compound  system  theory  Pd-N internuclear distance [angstrom]  shortest distance from the central palladium atom to a ligand oxygen atom [angstrom]  longest Pd–O distance from the central atom to a ligand [angstrom]  minimum bond angle θ(N–Pd–O) [deg]  max. bond angle N-Pd-O [deg]  oxygen–palladium–oxygen angle [deg]
gaseous Pd(NH2)(hfac)⁺  doublet, cation of: amido(hexafluoroacetylacetonato)palladium  ωB97X-D3(BJ)  1.934  1.934  1.947  87  178  95